Relaxed structures from a DFT study of these cases:
- a 2-atom Fe cluster on monolayer 1T-HfS2
- a single Fe adatom on monolayer 1T-HfS2
- a 3-atom Fe cluster on monolayer 1T-HfS2
- a 4-atom Fe cluster on monolayer 1T-HfS2
- a 5-atom Fe cluster on monolayer 1T-HfS2
- a 6-atom Fe cluster on monolayer 1T-HfS2

They can include metastable forms and reference structures, such as a clean host or a free molecule. Learned potentials proposed many of the starting structures, and made any amorphous part.

A slab (FeHf16S32, net moment 2 μB), relaxed in r2SCAN+rVV10:
49
Lattice="14.534 0 0 7.267 12.5868 0 0 0 21.4" pbc="T T F"
S 3.634 2.098 1.938
S 7.259 2.104 1.998
S 10.901 2.102 2.002
S 14.541 2.103 1.998
S 5.452 5.235 1.998
S 9.085 5.245 2.01
S 12.716 5.245 2.01
S 16.35 5.235 1.998
S 7.271 8.389 2.002
S 10.9 8.39 2.011
S 14.53 8.389 2.002
S 18.167 8.391 1.988
S 9.092 11.541 1.998
S 12.708 11.542 1.998
S 16.35 11.538 1.988
S 19.984 11.538 1.988
Hf 3.633 0.035 3.445
Hf 10.9 0.008 3.438
Hf 1.847 3.129 3.445
Hf 5.419 3.129 3.447
Hf 9.076 3.145 3.439
Hf 12.725 3.145 3.439
Hf 7.261 6.288 3.439
Hf 14.54 6.288 3.439
Hf 18.168 6.3 3.389
Hf 5.457 9.436 3.438
Hf 9.086 9.448 3.439
Hf 12.715 9.448 3.439
Hf 16.343 9.436 3.438
Hf 14.54 12.584 3.39
Hf 21.796 12.584 3.39
Hf 10.901 6.293 3.456
S 1.753 1.012 4.937
S 5.514 1.012 4.937
S 9.082 1.042 4.865
S 12.719 1.042 4.866
S 7.252 4.187 4.88
S 10.9 4.188 4.879
S 14.549 4.187 4.88
S 3.633 4.269 4.937
S 5.443 7.345 4.865
S 9.077 7.346 4.879
S 12.724 7.346 4.879
S 16.358 7.344 4.865
S 7.261 10.494 4.866
S 10.901 10.507 4.88
S 14.539 10.495 4.865
S 18.168 10.489 4.865
Fe 3.634 2.098 5.398

A slab (FeHf16S32, net moment 2 μB), relaxed in PBEsol:
49
Lattice="14.3895 0 0 7.1948 12.4617 0 0 0 21.1873" pbc="T T F"
S 3.598 2.077 1.879
S 7.191 2.082 1.951
S 10.792 2.079 1.963
S 14.393 2.082 1.951
S 5.398 5.186 1.951
S 8.996 5.194 1.969
S 12.588 5.194 1.97
S 16.186 5.186 1.951
S 7.197 8.307 1.962
S 10.792 8.305 1.969
S 14.388 8.307 1.963
S 17.987 8.308 1.951
S 9 11.424 1.951
S 12.585 11.424 1.951
S 16.188 11.423 1.951
S 19.785 11.423 1.951
Hf 3.597 0.036 3.398
Hf 10.792 0.008 3.411
Hf 1.83 3.097 3.397
Hf 5.364 3.097 3.398
Hf 8.985 3.113 3.405
Hf 12.599 3.113 3.406
Hf 7.189 6.225 3.405
Hf 10.792 6.231 3.425
Hf 14.396 6.225 3.406
Hf 17.987 6.234 3.36
Hf 5.403 9.342 3.411
Hf 16.181 9.342 3.412
Hf 8.996 9.354 3.406
Hf 12.589 9.355 3.406
Hf 14.392 12.46 3.36
Hf 21.582 12.46 3.36
S 8.989 1.032 4.844
S 12.596 1.032 4.844
S 7.173 4.141 4.85
S 14.412 4.141 4.85
S 5.388 7.268 4.844
S 16.196 7.268 4.844
S 7.192 10.392 4.844
S 10.792 10.411 4.85
S 14.392 10.392 4.844
S 17.987 10.385 4.847
S 1.746 1.008 4.903
S 5.449 1.008 4.904
S 10.792 4.145 4.855
S 3.597 4.215 4.903
S 8.986 7.274 4.855
S 12.599 7.274 4.855
Fe 3.597 2.077 5.346

A slab (FeHf16S32, net moment 2 μB), relaxed in rev-vdW-DF2:
49
Lattice="14.5171 0 0 7.2586 12.5722 0 0 0 21.3752" pbc="T T F"
S 3.629 2.095 1.917
S 7.252 2.103 1.979
S 10.888 2.099 1.987
S 14.524 2.103 1.979
S 5.447 5.229 1.979
S 9.075 5.24 1.995
S 12.7 5.24 1.996
S 16.328 5.229 1.979
S 7.262 8.38 1.987
S 10.888 8.379 1.996
S 14.514 8.38 1.987
S 18.146 8.383 1.972
S 9.083 11.527 1.979
S 12.693 11.527 1.979
S 16.333 11.524 1.972
S 19.96 11.524 1.972
Hf 3.629 0.035 3.437
Hf 10.888 0.009 3.438
Hf 1.845 3.125 3.437
Hf 5.413 3.125 3.438
Hf 9.065 3.141 3.436
Hf 12.71 3.141 3.436
Hf 7.253 6.28 3.436
Hf 14.523 6.28 3.436
Hf 18.147 6.292 3.383
Hf 5.452 9.425 3.438
Hf 9.075 9.437 3.436
Hf 12.7 9.437 3.436
Hf 16.324 9.425 3.438
Hf 14.522 12.569 3.383
Hf 21.771 12.569 3.383
Hf 10.888 6.286 3.456
S 1.754 1.012 4.942
S 5.505 1.012 4.942
S 9.069 1.04 4.875
S 12.707 1.04 4.875
S 7.24 4.18 4.888
S 10.888 4.182 4.889
S 14.536 4.18 4.888
S 3.629 4.261 4.942
S 5.435 7.334 4.875
S 9.066 7.338 4.889
S 12.71 7.338 4.889
S 16.341 7.334 4.875
S 7.254 10.485 4.875
S 10.888 10.498 4.888
S 14.522 10.485 4.875
S 18.146 10.477 4.877
Fe 3.63 2.096 5.397

A slab (Fe2Hf16S32, net moment 6 μB), relaxed in r2SCAN+rVV10:
50
Lattice="14.534 0 0 7.267 12.5868 0 0 0 21.4" pbc="T T F"
S 3.64 2.103 2.012
S 7.267 2.105 1.952
S 10.903 2.103 2.003
S 14.539 2.106 2.019
S 5.442 5.221 1.994
S 9.094 5.227 1.986
S 12.721 5.237 2.017
S 16.351 5.235 2.02
S 7.27 8.422 1.958
S 10.903 8.39 1.998
S 14.534 8.38 2.006
S 18.168 8.387 1.998
S 9.09 11.549 2.001
S 12.719 11.529 1.986
S 16.349 11.527 1.986
S 19.981 11.55 1.999
Hf 7.265 6.348 3.318
Hf 3.65 0.002 3.415
Hf 7.267 0.019 3.425
Hf 10.882 0.004 3.413
Hf 9.066 3.115 3.443
Hf 3.639 6.289 3.435
Hf 10.894 6.288 3.43
Hf 12.723 9.445 3.43
Hf 16.345 9.445 3.429
Hf 9.1 9.456 3.437
Hf 19.964 9.456 3.433
Hf 14.533 0.01 3.451
Hf 1.824 3.139 3.462
Hf 5.473 3.113 3.455
Hf 12.709 3.139 3.457
Hf 14.533 6.288 3.461
S 5.473 7.341 4.847
S 9.058 7.339 4.846
S 1.818 1.039 4.883
S 5.404 1.003 4.934
S 9.124 1.014 4.928
S 12.711 1.04 4.881
S 3.656 4.193 4.895
S 10.877 4.192 4.89
S 14.531 4.19 4.895
S 7.276 4.292 4.914
S 12.705 7.342 4.876
S 16.357 7.342 4.877
S 7.265 10.482 4.866
S 10.898 10.483 4.873
S 14.533 10.501 4.875
S 18.165 10.484 4.871
Fe 7.264 2.092 5.476
Fe 7.275 3.674 7.198

A slab (Fe2Hf16S32, net moment 4.1 μB), relaxed in r2SCAN+rVV10:
50
Lattice="14.534 0 0 7.267 12.5868 0 0 0 21.4" pbc="T T F"
S 7.31 2.073 1.901
S 3.617 2.081 1.973
S 10.896 2.103 2.002
S 14.519 2.087 1.994
S 9.085 5.229 2.011
S 12.714 5.242 2.01
S 16.355 5.242 2.008
S 5.457 5.268 1.972
S 7.27 8.394 1.999
S 10.904 8.389 2.006
S 14.533 8.394 2.009
S 18.17 8.409 1.992
S 9.082 11.533 2
S 12.73 11.544 2.01
S 16.344 11.54 2.001
S 19.994 11.532 1.997
Hf 5.507 3.116 3.27
Hf 12.703 3.139 3.446
Hf 16.321 3.128 3.406
Hf 7.281 6.305 3.407
Hf 10.894 6.286 3.438
Hf 14.525 6.298 3.449
Hf 18.167 6.329 3.405
Hf 9.09 9.436 3.443
Hf 12.721 9.449 3.439
Hf 16.35 9.457 3.442
Hf 10.898 12.568 3.407
Hf 18.176 12.581 3.401
Hf 7.282 0.021 3.458
Hf 9.073 3.122 3.458
Hf 5.454 9.442 3.454
Hf 7.267 12.582 3.456
S 9.181 0.992 4.944
S 12.721 1.043 4.877
S 1.825 1.061 4.867
S 3.578 4.228 4.899
S 10.884 4.187 4.895
S 14.53 4.19 4.869
S 5.443 7.329 4.866
S 9.083 7.342 4.877
S 12.714 7.344 4.88
S 16.355 7.349 4.868
S 7.273 10.486 4.891
S 10.9 10.491 4.877
S 14.535 10.507 4.894
S 18.174 10.488 4.875
S 5.367 1.033 4.969
S 7.239 4.277 4.971
Fe 7.327 2.064 5.407
Fe 5.374 3.193 5.865

A slab (Fe2Hf16S32, net moment 6 μB), relaxed in r2SCAN+rVV10:
50
Lattice="14.534 0 0 7.267 12.5868 0 0 0 21.4" pbc="T T F"
S 3.618 2.098 1.998
S 7.241 2.083 1.956
S 10.925 2.104 1.993
S 14.527 2.103 2.011
S 5.453 5.248 1.996
S 12.714 5.242 1.953
S 9.101 5.263 1.993
S 16.355 5.251 1.989
S 7.274 8.397 2.018
S 10.9 8.383 2.01
S 14.542 8.391 1.987
S 18.18 8.398 2.005
S 9.077 11.534 2.016
S 12.709 11.526 1.997
S 16.355 11.539 1.995
S 19.993 11.541 2.018
Hf 9.035 3.119 3.314
Hf 10.902 0.011 3.433
Hf 5.424 3.153 3.431
Hf 16.335 3.162 3.418
Hf 7.277 6.29 3.433
Hf 14.517 6.284 3.435
Hf 18.16 6.296 3.426
Hf 12.722 9.418 3.416
Hf 16.349 9.433 3.425
Hf 10.892 12.582 3.446
Hf 14.526 12.561 3.43
Hf 14.535 0.012 3.457
Hf 12.734 3.188 3.46
Hf 10.945 6.287 3.46
Hf 5.456 9.444 3.462
Hf 9.095 9.435 3.456
S 9.07 1.069 4.843
S 7.278 4.174 4.844
S 1.823 1.055 4.881
S 5.455 1.052 4.864
S 12.709 1.067 4.892
S 10.808 4.141 4.92
S 3.64 4.199 4.87
S 14.592 4.179 4.937
S 5.454 7.332 4.875
S 9.095 7.326 4.893
S 16.344 7.339 4.876
S 12.732 7.403 4.935
S 7.273 10.492 4.893
S 10.91 10.491 4.88
S 14.54 10.492 4.869
S 18.16 10.497 4.875
Fe 12.713 5.245 5.467
Fe 11.323 4.513 7.201

A slab (Fe2Hf16S32, net moment 4 μB), relaxed in r2SCAN+rVV10:
50
Lattice="14.534 0 0 7.267 12.5868 0 0 0 21.4" pbc="T T F"
S 7.531 1.947 1.738
S 10.975 2.044 1.933
S 9.087 5.249 1.938
S 12.714 11.532 1.937
S 16.436 11.5 1.933
S 14.531 2.078 2.035
S 12.698 5.246 1.955
S 16.301 5.275 2.005
S 7.266 8.401 2.04
S 10.867 8.411 1.978
S 14.525 8.407 1.956
S 18.184 8.402 2.041
S 9.075 11.532 2.038
S 20.066 11.489 2.063
S 3.591 2.155 2.174
S 5.376 5.252 2.18
Hf 5.762 2.965 3.075
Hf 9.177 3.104 3.335
Hf 14.618 12.527 3.333
Hf 12.697 3.14 3.415
Hf 7.322 6.298 3.436
Hf 10.88 6.296 3.379
Hf 14.436 6.351 3.414
Hf 12.706 9.457 3.38
Hf 16.346 9.463 3.417
Hf 10.924 12.536 3.434
Hf 18.227 12.553 3.426
Hf 0.041 0.009 3.523
Hf 16.188 3.271 3.497
Hf 17.975 6.373 3.504
Hf 5.464 9.402 3.527
Hf 9.085 9.44 3.475
Fe 3.83 2.43 4.742
Fe 5.257 4.902 4.742
S 5.605 1.019 4.804
S 9.121 1.027 4.801
S 7.369 4.077 4.806
S 10.885 4.197 4.828
S 12.665 7.372 4.848
S 14.525 10.504 4.83
S 1.865 1.076 4.946
S 12.714 1.063 4.895
S 14.389 4.269 4.908
S 5.453 7.283 4.95
S 9.111 7.318 4.896
S 16.212 7.433 4.913
S 7.293 10.475 4.947
S 10.936 10.479 4.896
S 18.154 10.488 4.898
S 3.128 4.484 5.302

A slab (Fe2Hf16S32, net moment 4 μB), relaxed in PBEsol:
50
Lattice="14.3895 0 0 7.1948 12.4617 0 0 0 21.1873" pbc="T T F"
S 7.281 2.027 1.812
S 3.574 2.035 1.929
S 14.368 2.057 1.948
S 5.42 5.234 1.928
S 16.188 5.193 1.943
S 17.993 8.336 1.948
S 19.808 11.41 1.948
S 10.784 2.079 1.953
S 8.981 5.19 1.983
S 12.579 5.196 1.961
S 7.208 8.312 1.977
S 10.792 8.308 1.984
S 14.381 8.317 1.961
S 8.996 11.41 1.977
S 12.587 11.435 1.983
S 16.183 11.429 1.953
Hf 5.468 3.074 3.192
Hf 18.001 12.454 3.346
Hf 7.192 0.042 3.404
Hf 14.384 0.003 3.427
Hf 8.956 3.097 3.404
Hf 12.569 3.115 3.405
Hf 16.164 3.101 3.353
Hf 10.792 6.22 3.421
Hf 14.386 6.233 3.408
Hf 7.207 6.256 3.398
Hf 17.987 6.259 3.352
Hf 9.003 9.341 3.44
Hf 12.6 9.351 3.421
Hf 16.177 9.366 3.405
Hf 19.781 9.35 3.427
Hf 10.776 12.439 3.398
S 12.589 1.033 4.847
S 1.802 1.058 4.846
S 14.387 4.149 4.83
S 3.514 4.202 4.846
S 5.38 7.256 4.845
S 16.191 7.274 4.83
S 17.991 10.389 4.847
S 9.096 0.979 4.891
S 10.783 4.14 4.858
S 8.995 7.266 4.877
S 12.595 7.267 4.862
S 7.192 10.386 4.873
S 10.795 10.385 4.876
S 14.396 10.4 4.858
S 5.336 1.005 4.983
S 7.193 4.223 4.983
Fe 7.264 2.037 5.287
Fe 5.301 3.17 5.609

A slab (Fe2Hf16S32, net moment 4 μB), relaxed in rev-vdW-DF2:
50
Lattice="14.5171 0 0 7.2586 12.5722 0 0 0 21.3752" pbc="T T F"
S 7.341 2.048 1.841
S 3.611 2.061 1.958
S 10.881 2.097 1.982
S 14.496 2.078 1.976
S 9.062 5.231 2.006
S 12.693 5.241 1.988
S 16.331 5.239 1.972
S 5.464 5.271 1.958
S 7.268 8.388 1.995
S 10.889 8.381 2.005
S 14.51 8.389 1.988
S 18.151 8.408 1.975
S 9.072 11.513 1.996
S 12.703 11.539 2.006
S 16.328 11.53 1.982
S 19.983 11.512 1.975
Hf 5.523 3.097 3.244
Hf 7.256 0.047 3.438
Hf 9.031 3.122 3.438
Hf 12.679 3.144 3.44
Hf 16.308 3.128 3.385
Hf 7.269 6.315 3.411
Hf 10.888 6.274 3.449
Hf 14.514 6.288 3.442
Hf 18.148 6.314 3.384
Hf 12.713 9.435 3.448
Hf 16.319 9.448 3.439
Hf 10.868 12.549 3.412
Hf 18.159 12.565 3.374
Hf 14.508 0.004 3.459
Hf 9.085 9.422 3.463
Hf 19.953 9.435 3.458
S 9.18 0.986 4.932
S 12.703 1.042 4.883
S 1.821 1.064 4.879
S 3.54 4.243 4.885
S 10.879 4.18 4.893
S 14.514 4.186 4.868
S 5.433 7.32 4.878
S 9.072 7.332 4.902
S 12.704 7.333 4.895
S 16.334 7.339 4.868
S 7.258 10.477 4.903
S 10.889 10.478 4.902
S 14.522 10.49 4.892
S 18.151 10.479 4.883
S 5.379 0.997 5.019
S 7.27 4.272 5.018
Fe 7.324 2.058 5.324
Fe 5.346 3.199 5.682

A slab (Fe2Hf16S32, net moment 6 μB), relaxed in PBEsol:
50
Lattice="14.3895 0 0 7.1948 12.4617 0 0 0 21.1873" pbc="T T F"
S 7.176 2.067 1.919
S 10.817 2.072 1.945
S 9.001 5.215 1.945
S 12.579 5.185 1.936
S 16.202 5.189 1.939
S 14.395 8.321 1.937
S 16.191 11.423 1.948
S 3.581 2.076 1.961
S 14.389 2.072 1.966
S 5.397 5.195 1.95
S 7.201 8.315 1.974
S 10.786 8.31 1.963
S 17.998 8.314 1.96
S 8.989 11.421 1.976
S 12.58 11.41 1.957
S 19.796 11.425 1.974
Hf 8.959 3.096 3.305
Hf 0.005 0.005 3.424
Hf 10.789 0.006 3.396
Hf 5.375 3.119 3.396
Hf 12.609 3.121 3.415
Hf 16.172 3.125 3.405
Hf 7.198 6.225 3.397
Hf 10.806 6.243 3.415
Hf 14.4 6.237 3.362
Hf 17.986 6.232 3.393
Hf 5.4 9.348 3.422
Hf 9.001 9.348 3.422
Hf 12.591 9.328 3.399
Hf 16.189 9.345 3.392
Hf 14.382 12.441 3.393
Hf 10.789 12.46 3.415
S 5.403 1.042 4.842
S 8.98 1.055 4.82
S 7.205 4.134 4.822
S 3.607 4.16 4.849
S 16.179 7.265 4.844
S 14.398 10.39 4.846
S 17.98 10.391 4.85
S 1.804 1.041 4.863
S 12.581 1.048 4.87
S 10.709 4.106 4.888
S 14.445 4.15 4.899
S 5.398 7.26 4.85
S 8.997 7.257 4.871
S 12.616 7.322 4.894
S 7.197 10.386 4.87
S 10.798 10.387 4.861
Fe 12.583 5.193 5.35
Fe 11.434 4.57 7.043

A slab (Fe2Hf16S32, net moment 6 μB), relaxed in rev-vdW-DF2:
50
Lattice="14.5171 0 0 7.2586 12.5722 0 0 0 21.3752" pbc="T T F"
S 7.237 2.083 1.942
S 3.616 2.094 1.983
S 10.913 2.091 1.971
S 14.513 2.092 1.99
S 5.445 5.241 1.977
S 12.692 5.232 1.965
S 16.343 5.239 1.965
S 9.082 5.263 1.971
S 7.264 8.389 2
S 10.882 8.379 1.99
S 14.524 8.39 1.965
S 18.157 8.388 1.987
S 9.069 11.521 2
S 12.694 11.514 1.983
S 16.335 11.525 1.978
S 19.969 11.526 2.001
Hf 9.037 3.122 3.323
Hf 10.886 0.007 3.429
Hf 5.424 3.149 3.429
Hf 16.318 3.15 3.421
Hf 7.263 6.281 3.427
Hf 14.523 6.29 3.4
Hf 18.145 6.288 3.424
Hf 12.703 9.413 3.421
Hf 16.333 9.427 3.425
Hf 10.884 12.57 3.446
Hf 14.512 12.552 3.429
Hf 0.004 0.006 3.451
Hf 12.718 3.154 3.452
Hf 10.905 6.294 3.452
Hf 5.448 9.431 3.454
Hf 9.081 9.43 3.452
S 1.819 1.052 4.893
S 5.45 1.051 4.878
S 9.061 1.067 4.855
S 12.695 1.058 4.905
S 10.8 4.139 4.917
S 3.636 4.195 4.88
S 7.27 4.171 4.855
S 14.578 4.184 4.934
S 5.445 7.324 4.885
S 9.077 7.322 4.905
S 16.323 7.329 4.881
S 12.726 7.391 4.935
S 7.262 10.479 4.903
S 10.895 10.478 4.893
S 14.524 10.48 4.88
S 18.139 10.483 4.886
Fe 12.692 5.233 5.423
Fe 11.529 4.564 7.132

A slab (Fe3Hf16S32, net moment 6 μB), relaxed in r2SCAN+rVV10:
51
Lattice="14.534 0 0 7.267 12.5868 0 0 0 21.4" pbc="T T F"
S 3.623 2.087 1.943
S 7.278 2.086 1.941
S 10.891 2.103 1.994
S 14.545 2.103 1.995
S 5.451 5.22 2.021
S 9.081 5.233 2.005
S 12.718 5.244 2.004
S 16.355 5.233 2.007
S 7.269 8.399 1.986
S 10.903 8.387 2.003
S 14.532 8.387 2.003
S 18.166 8.399 1.986
S 9.1 11.543 1.989
S 12.717 11.539 2.002
S 16.334 11.544 1.988
S 19.984 11.529 1.976
Hf 3.649 0.024 3.423
Hf 7.251 0.024 3.422
Hf 10.902 0.004 3.386
Hf 14.532 0.004 3.385
Hf 1.85 3.122 3.444
Hf 5.451 3.082 3.413
Hf 9.051 3.122 3.442
Hf 12.716 3.14 3.434
Hf 7.276 6.329 3.378
Hf 10.9 6.281 3.446
Hf 14.534 6.28 3.447
Hf 18.158 6.33 3.378
Hf 12.717 9.443 3.43
Hf 9.101 9.456 3.435
Hf 16.333 9.456 3.434
Hf 19.984 9.45 3.454
S 12.717 1.032 4.849
S 1.739 1 4.924
S 9.16 1.001 4.922
S 10.901 4.184 4.876
S 14.533 4.184 4.876
S 5.45 7.34 4.854
S 12.717 7.343 4.876
S 9.079 7.353 4.863
S 16.356 7.353 4.863
S 7.266 10.492 4.86
S 10.9 10.496 4.877
S 14.535 10.497 4.877
S 18.168 10.492 4.861
S 5.45 0.966 5.023
S 3.546 4.298 4.992
S 7.355 4.299 4.99
Fe 3.605 2.064 5.455
Fe 7.293 2.066 5.454
Fe 5.45 3.478 5.974

A slab (Fe3Hf16S32, net moment 8 μB), relaxed in r2SCAN+rVV10:
51
Lattice="14.534 0 0 7.267 12.5868 0 0 0 21.4" pbc="T T F"
S 14.518 8.356 1.949
S 3.633 2.122 1.998
S 7.267 2.123 1.998
S 10.912 2.105 2.02
S 14.522 2.11 2.019
S 9.1 5.236 2.005
S 12.717 5.214 2.031
S 16.347 5.247 2.016
S 5.446 5.268 2.033
S 7.22 8.407 2.032
S 10.916 8.354 1.951
S 18.207 8.393 2.024
S 12.716 11.546 1.957
S 19.979 11.526 1.972
S 9.07 11.562 1.964
S 16.36 11.566 1.964
Hf 9.136 9.428 3.302
Hf 16.317 9.433 3.306
Hf 3.623 0.007 3.399
Hf 7.274 0.005 3.393
Hf 7.315 6.275 3.407
Hf 18.128 6.294 3.439
Hf 12.726 9.455 3.391
Hf 18.21 12.584 3.447
Hf 21.756 12.585 3.433
Hf 1.807 3.127 3.456
Hf 5.448 3.149 3.46
Hf 9.096 3.119 3.455
Hf 12.719 3.096 3.493
Hf 10.928 6.26 3.464
Hf 14.52 6.269 3.462
Hf 19.98 9.487 3.524
S 10.905 10.48 4.815
S 14.525 10.483 4.818
S 1.821 1.034 4.875
S 5.448 1.034 4.852
S 9.072 1.033 4.88
S 3.627 4.196 4.885
S 7.274 4.203 4.88
S 10.883 4.199 4.908
S 14.549 4.199 4.906
S 9.088 7.374 4.856
S 12.717 7.367 4.871
S 16.337 7.375 4.86
S 7.457 10.526 4.947
S 17.975 10.506 4.918
S 12.716 1.09 4.992
S 5.449 7.274 4.956
Fe 19.987 11.468 5.49
Fe 6.175 9.082 6.141
Fe 18.874 10.078 7.04

A slab (Fe3Hf16S32, net moment 10 μB), relaxed in r2SCAN+rVV10:
51
Lattice="14.534 0 0 7.267 12.5868 0 0 0 21.4" pbc="T T F"
S 10.794 2.038 1.895
S 14.55 2.015 1.883
S 12.651 5.299 1.878
S 16.422 5.277 1.865
S 3.697 2.026 1.968
S 7.254 2.068 2.021
S 5.498 5.24 2.007
S 9.08 5.259 2.025
S 18.189 8.433 2
S 14.502 8.485 1.96
S 16.317 11.548 2.018
S 20 11.529 2.023
S 7.307 8.412 2.078
S 10.927 8.419 2.12
S 9.123 11.542 2.115
S 12.706 11.533 2.117
Hf 1.844 3.139 3.211
Hf 12.634 3.095 3.162
Hf 14.548 6.318 3.182
Hf 9.054 3.136 3.446
Hf 3.672 6.318 3.363
Hf 16.341 9.468 3.44
Hf 18.148 12.568 3.441
Hf 7.262 -0.001 3.519
Hf 14.513 0 3.47
Hf 5.464 3.122 3.45
Hf 7.267 6.292 3.481
Hf 10.882 6.267 3.466
Hf 5.453 9.444 3.475
Hf 3.647 0.012 3.565
Hf 9.097 9.449 3.555
Hf 12.733 9.456 3.561
S 14.387 4.121 4.629
S 12.689 1.118 4.805
S 10.947 4.137 4.805
S 3.622 4.21 4.846
S 16.348 7.33 4.836
S 9.101 1.057 4.911
S 1.785 1.203 4.93
S 7.267 4.181 4.906
S 12.844 7.234 4.928
S 5.42 7.328 4.898
S 9.106 7.306 4.944
S 7.246 10.522 4.944
S 18.154 10.496 4.899
S 5.453 1.082 4.97
S 10.91 10.492 5.006
S 14.567 10.473 4.963
Fe 16.176 3.758 5.935
Fe 14.851 5.923 5.926
Fe 16.219 5.227 7.663

A slab (Fe3Hf16S32, net moment 8 μB), relaxed in r2SCAN+rVV10:
51
Lattice="14.534 0 0 7.267 12.5868 0 0 0 21.4" pbc="T T F"
S 10.861 2.103 1.949
S 16.33 11.571 1.947
S 3.648 2.099 2.018
S 7.24 2.111 2.028
S 14.562 2.099 1.968
S 5.452 5.231 2.016
S 9.07 5.235 2.004
S 12.751 5.277 2.029
S 16.343 5.255 1.968
S 7.29 8.38 2.001
S 10.923 8.383 2.037
S 14.515 8.36 2.021
S 18.189 8.37 1.964
S 9.104 11.527 2.002
S 12.72 11.538 2.017
S 19.993 11.535 1.96
Hf 12.679 3.108 3.302
Hf 16.364 9.47 3.304
Hf 0.012 0.009 3.403
Hf 1.84 3.19 3.434
Hf 10.86 6.261 3.41
Hf 18.143 6.259 3.445
Hf 5.453 9.433 3.397
Hf 12.739 9.475 3.441
Hf 18.176 12.571 3.391
Hf 3.623 0.018 3.458
Hf 7.256 0.023 3.461
Hf 9.041 3.139 3.461
Hf 5.407 3.17 3.489
Hf 7.237 6.295 3.454
Hf 14.578 6.275 3.514
Hf 9.087 9.441 3.464
S 12.706 1.051 4.817
S 18.166 10.499 4.82
S 5.446 1.034 4.904
S 9.104 1.037 4.87
S 1.801 1.056 4.879
S 14.468 4.021 4.944
S 7.279 4.208 4.905
S 10.924 4.173 4.854
S 9.084 7.329 4.882
S 5.441 7.357 4.881
S 16.46 7.497 4.915
S 7.253 10.498 4.856
S 10.903 10.494 4.887
S 14.57 10.483 4.86
S 3.671 4.175 4.988
S 12.659 7.372 4.96
Fe 16.296 5.273 5.486
Fe 13.896 5.864 6.151
Fe 15.7 6.925 7.063

A slab (Fe3Hf16S32, net moment 8 μB), relaxed in r2SCAN+rVV10:
51
Lattice="14.534 0 0 7.267 12.5868 0 0 0 21.4" pbc="T T F"
S 3.632 2.107 2.023
S 7.255 2.106 2.012
S 10.888 2.102 1.984
S 14.545 2.1 1.999
S 5.442 5.244 2.024
S 9.081 5.247 2.001
S 12.724 5.229 2.002
S 16.357 5.241 2.018
S 7.241 8.39 1.983
S 10.923 8.377 1.965
S 14.55 8.391 2.001
S 18.17 8.381 2
S 12.715 11.54 1.998
S 16.34 11.547 1.982
S 19.99 11.534 1.972
S 9.072 11.564 1.981
Hf 9.118 9.421 3.316
Hf 7.273 0 3.427
Hf 14.501 0.01 3.445
Hf 9.088 3.14 3.428
Hf 12.712 3.113 3.419
Hf 7.266 6.303 3.432
Hf 10.911 6.269 3.434
Hf 14.54 6.29 3.445
Hf 12.743 9.444 3.433
Hf 16.376 9.461 3.418
Hf 19.958 9.463 3.446
Hf 10.892 12.584 3.429
Hf 18.178 12.58 3.43
Hf 5.448 3.15 3.47
Hf 16.34 3.147 3.457
Hf 18.161 6.303 3.459
S 9.093 7.366 4.844
S 10.886 10.47 4.845
S 1.804 1.031 4.895
S 5.447 1.035 4.88
S 9.091 1.043 4.884
S 12.707 1.102 4.922
S 3.627 4.199 4.898
S 7.278 4.206 4.881
S 10.894 4.197 4.874
S 14.526 4.196 4.881
S 12.713 7.345 4.872
S 16.345 7.348 4.882
S 5.458 7.362 4.898
S 7.347 10.442 4.896
S 14.528 10.493 4.874
S 18.113 10.468 4.922
Fe 19.957 11.551 5.524
Fe 6.893 10.7 7.127
Fe 19.591 11.787 7.782

A slab (Fe3Hf16S32, net moment 6 μB), relaxed in PBEsol:
51
Lattice="14.3895 0 0 7.1948 12.4617 0 0 0 21.1873" pbc="T T F"
S 3.58 2.047 1.871
S 7.213 2.047 1.871
S 10.78 2.083 1.937
S 14.402 2.083 1.937
S 19.786 11.403 1.916
S 5.396 5.18 1.973
S 8.989 5.188 1.961
S 12.591 5.2 1.96
S 16.192 5.189 1.961
S 7.204 8.314 1.952
S 10.799 8.309 1.975
S 14.383 8.309 1.974
S 17.978 8.314 1.952
S 9.021 11.424 1.954
S 12.591 11.433 1.986
S 16.16 11.424 1.954
Hf 5.396 3.05 3.311
Hf 17.996 12.459 3.336
Hf 21.575 12.459 3.336
Hf 3.608 0.028 3.408
Hf 7.185 0.028 3.408
Hf 1.831 3.099 3.388
Hf 8.961 3.099 3.388
Hf 12.591 3.108 3.385
Hf 10.792 6.221 3.418
Hf 14.389 6.22 3.418
Hf 7.207 6.263 3.363
Hf 17.974 6.263 3.363
Hf 5.396 9.346 3.417
Hf 9.008 9.362 3.414
Hf 12.591 9.353 3.417
Hf 16.174 9.362 3.414
S 12.591 1.021 4.81
S 10.791 4.134 4.84
S 14.391 4.134 4.839
S 5.396 7.266 4.834
S 7.188 10.395 4.836
S 17.993 10.395 4.836
S 1.701 0.996 4.883
S 9.092 0.996 4.883
S 8.989 7.275 4.851
S 12.591 7.267 4.861
S 16.192 7.275 4.851
S 10.788 10.398 4.868
S 14.393 10.398 4.868
S 5.396 0.982 5.036
S 3.535 4.24 4.961
S 7.257 4.24 4.961
Fe 3.53 2.05 5.364
Fe 7.262 2.05 5.364
Fe 5.396 3.313 5.82
